Relaxed structures from a DFT study of W on Si's site at the perfect 60° dislocation in Si (Fd-3m)

They can include metastable forms and reference structures, such as a clean host or a free molecule. Learned potentials proposed many of the starting structures, and made any amorphous part.

The defect in the dipole's cell (Si575W, net moment 2 μB), relaxed in r2SCAN:
576
Lattice="18.2425 -18.9558 -1.0481 21.6862 18.9558 0.6063 0 0 15.3992" pbc="T T T"
Si 23.825 -0.406 -0.181
Si 25.962 0.442 -0.193
Si 17.628 -2.763 -0.061
Si 19.82 -16.2 0.007
Si 22.107 -15.402 0.021
Si 22.26 -5.926 0.049
Si 15.478 -3.598 0.007
Si 22.107 -3.561 -0.033
Si 24.315 -2.742 -0.014
Si 15.48 -15.432 0.064
Si 15.635 -13.081 0.133
Si 22.272 -13.034 0.07
Si 17.841 -12.25 0.087
Si 24.546 -12.271 0.111
Si 17.889 -9.891 0.106
Si 24.592 -9.876 0.108
Si 20.1 -9.086 0.081
Si 13.5 -6.833 0.144
Si 20.048 -6.723 0.05
Si 26.842 -6.65 0.122
Si 15.641 -5.95 0.086
Si 29.095 -3.304 0.14
Si 11.299 -3.18 0.142
Si 13.54 -9.151 0.173
Si 26.847 -9.076 0.167
Si 29.095 -5.758 0.186
Si 11.341 -9.88 0.341
Si 31.537 -2.633 0.349
Si 10.894 -0.932 0.331
Si 32.228 -0.323 0.444
Si 9.127 -6.142 0.48
Si 38.793 -0.425 0.509
Si 34.502 0.399 0.514
Si 6.912 -6.783 0.602
Si 9.144 -3.857 0.586
Si 34.947 2.734 0.726
Si 5 -2.736 0.753
Si 30.793 3.843 0.894
Si 33.024 6.77 0.878
Si 5.44 -0.404 0.967
Si 7.714 0.313 1.037
Si 1.144 0.413 0.971
Si 30.809 6.129 0.999
Si 8.402 2.621 1.133
Si 28.595 9.867 1.139
Si 29.045 0.916 1.151
Si 28.638 3.165 1.339
Si 10.843 3.29 1.342
Si 10.842 5.744 1.296
Si 26.437 6.818 1.336
Si 13.083 9.062 1.314
Si 26.395 9.136 1.306
Si 24.322 13.093 1.346
Si 17.663 5.909 1.432
Si 24.297 5.933 1.395
Si 13.095 6.635 1.359
Si 19.912 6.617 1.444
W 19.84 9.063 1.402
Si 15.336 9.863 1.372
Si 22.12 9.925 1.361
Si 15.387 12.257 1.37
Si 22.117 12.277 1.393
Si 17.659 13.023 1.411
Si 24.468 15.438 1.416
Si 15.618 2.719 1.496
Si 22.312 2.74 1.543
Si 17.825 3.54 1.515
Si 24.46 3.58 1.475
Si 17.829 15.391 1.46
Si 20.116 16.188 1.473
Si 13.975 -0.459 1.674
Si 20.54 -0.415 1.728
Si 16.115 0.383 1.664
Si 22.718 0.4 1.735
Si 27.185 -0.293 1.756
Si 18.756 -15.399 1.944
Si 18.757 -3.569 1.881
Si 25.545 -3.5 1.944
Si 14.377 -2.81 1.926
Si 20.941 -2.763 1.87
Si 16.519 -16.237 1.968
Si 18.928 -13.039 2.001
Si 21.166 -12.238 1.996
Si 21.218 -9.87 2.006
Si 16.794 -9.098 2.036
Si 23.456 -9.081 2.023
Si 16.737 -6.745 2.012
Si 23.419 -6.701 1.986
Si 18.922 -5.929 1.967
Si 25.654 -5.885 2.023
Si 12.364 -3.908 2.046
Si 27.785 -2.608 2.001
Si 14.575 -12.262 2.066
Si 14.611 -9.925 2.094
Si 27.971 -9.922 2.111
Si 30.227 -6.62 2.136
Si 12.435 -6.19 2.122
Si 32.517 -5.88 2.243
Si 10.236 -9.163 2.303
Si 32.638 -3.493 2.281
Si 34.985 -2.759 2.346
Si 31.168 0.713 2.265
Si 10.229 -6.863 2.365
Si 35.499 -0.428 2.435
Si 8.125 -2.951 2.547
Si 37.769 0.382 2.453
Si 5.865 -5.964 2.551
Si 5.938 -3.636 2.647
Si 33.955 3.615 2.669
Si 10.847 -0.899 2.776
Si 31.751 2.937 2.761
Si 34.055 5.945 2.773
Si 2.189 -0.395 2.897
Si 4.478 0.407 2.936
Si 8.569 -0.669 2.958
Si 4.952 2.744 2.994
Si 29.716 6.829 2.975
Si 29.697 9.131 3.034
Si 7.299 3.465 3.059
Si 7.419 5.856 3.093
Si 27.55 6.049 3.242
Si 9.708 6.598 3.197
Si 11.958 9.902 3.221
Si 25.31 9.935 3.229
Si 12.149 2.623 3.323
Si 14.285 5.876 3.307
Si 16.519 6.69 3.349
Si 23.191 6.72 3.318
Si 16.454 9.068 3.317
Si 23.137 9.074 3.304
Si 18.77 12.252 3.339
Si 25.343 12.262 3.258
Si 21.016 13.035 3.331
Si 25.559 2.796 3.418
Si 14.395 3.492 3.385
Si 27.645 3.724 3.371
Si 21.021 5.877 3.388
Si 18.678 9.885 3.387
Si 21.19 15.394 3.388
Si 23.434 16.225 3.37
Si 12.691 0.304 3.503
Si 18.992 2.744 3.463
Si 21.186 3.526 3.464
Si 17.223 -0.427 3.632
Si 19.386 0.397 3.623
Si 23.929 -0.394 3.684
Si 26.094 0.487 3.685
Si 22.11 -3.556 3.816
Si 17.636 -2.769 3.796
Si 24.326 -2.742 3.838
Si 19.82 -16.196 3.859
Si 15.465 -15.431 3.9
Si 22.103 -15.394 3.87
Si 22.27 -13.029 3.919
Si 17.839 -12.251 3.934
Si 20.1 -9.085 3.929
Si 20.05 -6.72 3.897
Si 15.64 -5.958 3.941
Si 22.263 -5.923 3.897
Si 15.489 -3.603 3.852
Si 11.222 -2.999 3.856
Si 15.629 -13.077 3.971
Si 24.544 -12.267 3.958
Si 17.888 -9.891 3.954
Si 24.59 -9.874 3.956
Si 26.846 -9.076 4.016
Si 13.512 -6.873 4.049
Si 26.838 -6.652 3.971
Si 29.088 -5.762 4.031
Si 29.08 -3.312 3.981
Si 13.543 -9.183 4.052
Si 11.337 -9.905 4.196
Si 31.504 -2.638 4.188
Si 32.057 -0.302 4.205
Si 9.137 -6.096 4.318
Si 34.402 0.411 4.323
Si 6.923 -6.756 4.444
Si 9.137 -3.798 4.411
Si 38.805 -0.428 4.365
Si 5.016 -2.747 4.62
Si 34.922 2.735 4.56
Si 33.014 6.743 4.735
Si 1.133 0.42 4.816
Si 30.801 3.785 4.77
Si 5.535 -0.422 4.857
Si 30.8 6.083 4.862
Si 7.88 0.289 4.975
Si 8.432 2.625 4.993
Si 28.602 9.892 4.983
Si 26.426 6.858 5.132
Si 26.397 9.168 5.13
Si 10.856 3.296 5.2
Si 10.846 5.747 5.151
Si 24.298 5.941 5.239
Si 13.095 6.635 5.212
Si 13.075 9.06 5.17
Si 15.325 9.861 5.234
Si 22.046 9.88 5.228
Si 22.098 12.24 5.246
Si 15.39 12.254 5.223
Si 24.308 13.065 5.209
Si 15.612 2.723 5.343
Si 28.716 2.984 5.325
Si 24.45 3.585 5.331
Si 17.673 5.906 5.286
Si 19.887 6.699 5.287
Si 19.84 9.065 5.272
Si 17.661 13.03 5.27
Si 17.831 15.393 5.315
Si 24.473 15.42 5.28
Si 20.116 16.188 5.323
Si 22.31 2.734 5.398
Si 17.828 3.538 5.367
Si 13.844 -0.504 5.497
Si 16.011 0.375 5.499
Si 20.552 -0.417 5.559
Si 22.72 0.397 5.557
Si 18.761 -3.573 5.734
Si 20.944 -2.764 5.72
Si 27.247 -0.32 5.679
Si 16.504 -16.232 5.811
Si 18.748 -15.401 5.793
Si 21.163 -12.241 5.847
Si 23.415 -6.706 5.837
Si 18.93 -5.931 5.818
Si 12.293 -3.739 5.809
Si 25.541 -3.51 5.797
Si 14.379 -2.812 5.764
Si 18.923 -13.041 5.851
Si 14.593 -12.275 5.921
Si 21.214 -9.873 5.856
Si 16.8 -9.096 5.886
Si 23.452 -9.086 5.873
Si 16.746 -6.742 5.862
Si 12.387 -6.064 5.938
Si 25.65 -5.892 5.875
Si 27.787 -2.639 5.859
Si 14.629 -9.95 5.954
Si 27.968 -9.918 5.962
Si 30.227 -6.613 5.984
Si 10.241 -9.145 6.144
Si 32.516 -5.869 6.089
Si 32.637 -3.477 6.122
Si 10.222 -6.842 6.205
Si 34.982 -2.749 6.191
Si 35.459 -0.414 6.247
Si 31.369 0.656 6.222
Si 37.748 0.387 6.284
Si 5.882 -5.958 6.406
Si 8.187 -2.951 6.42
Si 29.091 0.884 6.405
Si 5.983 -3.627 6.511
Si 33.999 3.624 6.533
Si 31.812 2.938 6.634
Si 34.072 5.95 6.629
Si 2.168 -0.393 6.727
Si 4.438 0.417 6.746
Si 4.95 2.748 6.835
Si 29.708 6.849 6.814
Si 8.77 -0.726 6.915
Si 7.298 3.479 6.9
Si 7.417 5.866 6.938
Si 29.702 9.149 6.876
Si 9.706 6.604 7.046
Si 27.574 3.893 7.135
Si 27.503 6.175 7.059
Si 23.142 9.084 7.143
Si 11.954 9.907 7.074
Si 25.326 9.911 7.085
Si 25.362 12.249 7.113
Si 12.152 2.592 7.181
Si 14.393 3.483 7.238
Si 14.281 5.868 7.158
Si 21.015 5.91 7.216
Si 16.516 6.685 7.196
Si 23.198 6.73 7.168
Si 16.476 9.065 7.158
Si 18.715 9.855 7.186
Si 18.77 12.224 7.185
Si 21.009 13.026 7.179
Si 21.181 15.387 7.236
Si 23.418 16.225 7.212
Si 18.998 2.745 7.313
Si 25.562 2.793 7.256
Si 21.183 3.55 7.304
Si 17.222 -0.42 7.447
Si 12.754 0.278 7.426
Si 23.826 -0.409 7.523
Si 19.398 0.398 7.454
Si 25.962 0.442 7.508
Si 17.628 -2.762 7.639
Si 19.82 -16.2 7.707
Si 22.106 -15.402 7.72
Si 22.259 -5.927 7.749
Si 15.478 -3.598 7.707
Si 22.106 -3.562 7.667
Si 24.316 -2.744 7.688
Si 15.48 -15.431 7.764
Si 15.635 -13.08 7.833
Si 22.271 -13.034 7.77
Si 24.545 -12.271 7.811
Si 17.841 -12.25 7.787
Si 17.888 -9.89 7.805
Si 24.589 -9.876 7.808
Si 20.099 -9.086 7.781
Si 13.5 -6.833 7.844
Si 20.048 -6.723 7.75
Si 26.841 -6.65 7.821
Si 15.641 -5.95 7.786
Si 29.094 -3.304 7.84
Si 11.299 -3.179 7.842
Si 13.541 -9.15 7.872
Si 26.843 -9.075 7.867
Si 29.094 -5.757 7.885
Si 11.343 -9.881 8.039
Si 31.535 -2.632 8.048
Si 10.893 -0.931 8.03
Si 32.227 -0.322 8.143
Si 9.128 -6.142 8.18
Si 38.793 -0.424 8.209
Si 34.501 0.403 8.214
Si 6.913 -6.783 8.302
Si 9.144 -3.856 8.286
Si 34.946 2.737 8.427
Si 4.99 -2.746 8.453
Si 30.794 3.843 8.594
Si 33.025 6.77 8.577
Si 5.434 -0.411 8.667
Si 7.71 0.31 8.737
Si 1.144 0.413 8.671
Si 30.81 6.128 8.699
Si 8.399 2.619 8.832
Si 28.598 9.867 8.838
Si 29.045 0.916 8.85
Si 28.64 3.164 9.038
Si 10.842 3.288 9.041
Si 10.84 5.742 8.995
Si 26.437 6.818 9.036
Si 13.083 9.06 9.014
Si 26.399 9.137 9.005
Si 24.302 13.068 9.046
Si 17.677 5.911 9.132
Si 24.295 5.937 9.094
Si 13.093 6.633 9.059
Si 19.889 6.706 9.132
Si 19.838 9.069 9.101
Si 15.34 9.862 9.072
Si 22.048 9.877 9.074
Si 22.096 12.237 9.093
Si 15.389 12.257 9.07
Si 17.664 13.02 9.111
Si 24.457 15.42 9.116
Si 15.623 2.724 9.195
Si 22.312 2.744 9.243
Si 17.831 3.545 9.215
Si 24.46 3.583 9.174
Si 17.83 15.39 9.16
Si 20.116 16.189 9.173
Si 13.976 -0.458 9.374
Si 20.541 -0.415 9.428
Si 16.115 0.387 9.363
Si 22.718 0.402 9.436
Si 27.186 -0.294 9.456
Si 18.756 -15.398 9.644
Si 18.757 -3.569 9.58
Si 25.546 -3.502 9.644
Si 14.377 -2.808 9.626
Si 20.941 -2.762 9.57
Si 16.519 -16.236 9.667
Si 18.927 -13.038 9.701
Si 21.166 -12.238 9.696
Si 21.217 -9.87 9.706
Si 16.795 -9.098 9.736
Si 23.454 -9.081 9.723
Si 16.738 -6.745 9.711
Si 23.419 -6.701 9.685
Si 18.922 -5.929 9.667
Si 25.654 -5.886 9.723
Si 12.365 -3.907 9.745
Si 27.785 -2.608 9.701
Si 14.575 -12.261 9.766
Si 14.611 -9.925 9.794
Si 27.967 -9.923 9.808
Si 30.227 -6.619 9.834
Si 12.436 -6.189 9.821
Si 32.517 -5.879 9.942
Si 10.24 -9.162 10.002
Si 32.637 -3.492 9.98
Si 34.984 -2.757 10.042
Si 31.168 0.713 9.965
Si 10.231 -6.862 10.065
Si 35.498 -0.426 10.133
Si 5.865 -5.962 10.25
Si 8.126 -2.951 10.246
Si 37.769 0.383 10.152
Si 5.939 -3.636 10.346
Si 33.954 3.616 10.369
Si 10.847 -0.898 10.475
Si 31.751 2.938 10.461
Si 34.055 5.946 10.474
Si 2.188 -0.397 10.596
Si 4.477 0.406 10.635
Si 8.569 -0.669 10.657
Si 4.951 2.743 10.693
Si 29.717 6.828 10.674
Si 29.703 9.131 10.731
Si 7.298 3.464 10.759
Si 7.418 5.855 10.792
Si 27.551 6.049 10.941
Si 9.706 6.597 10.896
Si 11.952 9.902 10.915
Si 25.31 9.936 10.923
Si 12.15 2.623 11.022
Si 14.285 5.876 11.005
Si 16.52 6.691 11.044
Si 23.19 6.728 11.019
Si 16.478 9.071 11.006
Si 23.137 9.083 10.992
Si 18.719 9.858 11.015
Si 18.773 12.228 11.034
Si 25.345 12.263 10.957
Si 21.014 13.029 11.028
Si 25.56 2.796 11.116
Si 14.396 3.493 11.084
Si 21.177 3.554 11.147
Si 27.646 3.724 11.07
Si 21.007 5.913 11.063
Si 21.189 15.39 11.087
Si 23.433 16.221 11.069
Si 12.691 0.305 11.202
Si 18.994 2.746 11.162
Si 17.223 -0.425 11.33
Si 19.386 0.399 11.323
Si 23.93 -0.396 11.381
Si 26.094 0.487 11.383
Si 22.11 -3.555 11.515
Si 17.636 -2.768 11.496
Si 24.327 -2.743 11.538
Si 19.82 -16.195 11.558
Si 15.465 -15.431 11.6
Si 22.103 -15.394 11.569
Si 22.27 -13.029 11.619
Si 17.839 -12.251 11.634
Si 20.099 -9.085 11.629
Si 20.05 -6.72 11.596
Si 15.64 -5.957 11.641
Si 22.263 -5.923 11.597
Si 15.489 -3.602 11.551
Si 11.222 -2.998 11.555
Si 15.629 -13.077 11.671
Si 24.544 -12.267 11.658
Si 17.888 -9.891 11.654
Si 24.59 -9.874 11.656
Si 26.846 -9.077 11.715
Si 13.512 -6.872 11.748
Si 26.838 -6.652 11.67
Si 29.088 -5.762 11.73
Si 29.08 -3.312 11.681
Si 13.543 -9.183 11.753
Si 11.337 -9.904 11.896
Si 31.504 -2.639 11.887
Si 32.057 -0.302 11.905
Si 9.138 -6.096 12.017
Si 34.402 0.411 12.022
Si 6.925 -6.755 12.142
Si 9.137 -3.797 12.11
Si 38.805 -0.428 12.063
Si 5.016 -2.747 12.319
Si 34.922 2.736 12.26
Si 33.014 6.743 12.436
Si 1.133 0.42 12.515
Si 30.801 3.785 12.47
Si 5.535 -0.422 12.557
Si 30.8 6.083 12.561
Si 7.88 0.289 12.674
Si 8.432 2.625 12.693
Si 28.608 9.892 12.678
Si 10.845 5.747 12.849
Si 26.427 6.858 12.829
Si 26.405 9.169 12.818
Si 10.856 3.296 12.899
Si 24.299 5.942 12.938
Si 13.094 6.635 12.909
Si 13.072 9.06 12.858
Si 19.841 9.066 12.933
Si 15.321 9.861 12.911
Si 22.049 9.88 12.922
Si 22.099 12.24 12.944
Si 15.39 12.254 12.921
Si 24.309 13.066 12.907
Si 15.612 2.724 13.043
Si 28.716 2.985 13.025
Si 24.45 3.586 13.028
Si 17.673 5.907 12.983
Si 19.886 6.702 12.982
Si 17.662 13.027 12.956
Si 17.832 15.391 13.007
Si 24.473 15.42 12.979
Si 20.116 16.188 13.02
Si 22.308 2.74 13.078
Si 17.827 3.54 13.065
Si 13.845 -0.503 13.197
Si 16.011 0.376 13.198
Si 22.719 0.4 13.248
Si 20.552 -0.416 13.258
Si 18.762 -3.573 13.433
Si 20.944 -2.763 13.419
Si 27.248 -0.32 13.378
Si 16.505 -16.233 13.51
Si 18.748 -15.402 13.493
Si 21.163 -12.241 13.547
Si 23.416 -6.706 13.536
Si 18.93 -5.931 13.518
Si 12.292 -3.739 13.509
Si 25.541 -3.51 13.497
Si 14.379 -2.812 13.463
Si 18.923 -13.041 13.551
Si 14.593 -12.275 13.622
Si 21.215 -9.873 13.556
Si 16.8 -9.096 13.586
Si 23.453 -9.086 13.573
Si 16.746 -6.742 13.562
Si 12.387 -6.064 13.637
Si 25.651 -5.892 13.575
Si 27.788 -2.639 13.559
Si 14.629 -9.95 13.654
Si 27.971 -9.917 13.66
Si 30.227 -6.613 13.683
Si 10.239 -9.145 13.844
Si 32.516 -5.869 13.787
Si 32.638 -3.478 13.821
Si 10.221 -6.842 13.904
Si 34.984 -2.753 13.887
Si 35.46 -0.416 13.944
Si 31.369 0.656 13.922
Si 37.749 0.386 13.983
Si 5.885 -5.957 14.105
Si 8.188 -2.95 14.119
Si 29.091 0.884 14.105
Si 5.984 -3.626 14.21
Si 33.999 3.624 14.233
Si 31.812 2.938 14.334
Si 34.072 5.95 14.329
Si 2.169 -0.391 14.426
Si 4.439 0.419 14.445
Si 4.951 2.749 14.534
Si 29.707 6.849 14.514
Si 8.771 -0.726 14.615
Si 7.299 3.48 14.6
Si 7.418 5.866 14.637
Si 29.701 9.149 14.575
Si 9.707 6.604 14.746
Si 27.573 3.893 14.834
Si 27.502 6.175 14.758
Si 16.447 9.065 14.843
Si 23.161 9.079 14.824
Si 11.958 9.907 14.769
Si 18.671 9.876 14.816
Si 25.342 9.913 14.774
Si 25.365 12.251 14.811
Si 12.151 2.591 14.88
Si 14.392 3.482 14.937
Si 14.281 5.868 14.857
Si 21.026 5.891 14.895
Si 16.513 6.686 14.891
Si 23.203 6.726 14.868
Si 18.769 12.244 14.882
Si 21.012 13.031 14.876
Si 21.182 15.39 14.934
Si 23.419 16.229 14.911
Si 18.996 2.747 15.012
Si 25.561 2.793 14.954
Si 21.189 3.534 14.991
Si 17.222 -0.42 15.145
Si 12.753 0.278 15.125
Si 19.398 0.398 15.154
